First-principles data

Q: What does DFT (r2SCAN) give for SnSr₃SeS₃ in Cm?
A: The mass density is 4.08 g cm⁻³, the energy relative to competing phases is 16 meV per atom and the cohesive energy of the solid is 4.45 eV per atom.

Q: What does DFT (r2SCAN) give for PrMnB4 in Pbam?
A: The mass density is 6.18 g cm⁻³, the energy relative to competing phases is 59 meV per atom and the DOS(EF) is 0.25 per eV per atom.

Task: estimate the HSEsol result for Mg₃₁PoTe₂₄S₈ in Cm.
Answer: mass density 3.67 g cm⁻³ and energy relative to competing phases 69 meV per atom

Task: estimate the r2SCAN+rVV10 result for Zn₃Bi₂S₆ in I4̄3m.
Answer: mass density 4.80 g cm⁻³, energy relative to competing phases 83 meV per atom and cohesive energy of the solid 3.24 eV per atom

Task: estimate the r2SCAN+rVV10 result for Ag₂Zr₅Sb in I4/mcm.
Answer: mass density 7.63 g cm⁻³, energy relative to competing phases 127 meV per atom, cohesive energy of the solid 5.11 eV per atom and DOS(EF) 0.75 per eV per atom

Q: What does r2SCAN+rVV10 give for NbTaK₂Te₄ in P6̄m2?
A: The mass density is 6.45 g cm⁻³, the energy relative to competing phases is 73 meV per atom and the cohesive energy of the solid is 4.07 eV per atom.

Q: What does DFT (r2SCAN) give for Nb2O5 in P41212?
A: The mass density is 4.51 g cm⁻³, the energy relative to competing phases is 6 meV per atom and the cohesive energy of the solid is 6.73 eV per atom.
Experiment gives Nb2O5 (phase not stated) a density of 4.47 g/cm³ and a cohesive energy of 6.85 eV per atom (atomization enthalpy at 298 K, from measured heats, thermochemical cycle).

Q: What does DFT (r2SCAN) give for open-framework Si (Si24) in Cmcm?
A: The mass density is 2.15 g cm⁻³, the energy relative to competing phases is 111 meV per atom and the cohesive energy of the solid is 4.56 eV per atom.
When Si (Cmcm) is measured, the density is 2.163 g/cm³ (Si24). When Si (Fd-3m) is measured, the cohesive energy is 4.64 eV per atom (at 0 K).

Task: estimate the DFT (r2SCAN) result for Zn₂SrF₆ in P3̄1m.
Answer: mass density 4.34 g cm⁻³, energy relative to competing phases 12 meV per atom and cohesive energy of the solid 4.24 eV per atom

Task: estimate the r2SCAN+rVV10 result for TlAlCl6 in P21212.
Answer: mass density 3.17 g cm⁻³ and cohesive energy of the solid 3.08 eV per atom

Q: What does DFT (r2SCAN) give for Zr₅Ge₃Te in Pc (spin polarization neglected)?
A: The mass density is 7.24 g cm⁻³, the cohesive energy of the solid is 5.61 eV per atom and the DOS(EF) is 0.323 per eV per atom.

Q: What does DFT (r2SCAN) give for Fe₃Mn₂Sb₄ in P4₂/m?
A: The mass density is 7.07 g cm⁻³, the cohesive energy of the solid is 3.39 eV per atom and the DOS(EF) is 0.542 per eV per atom.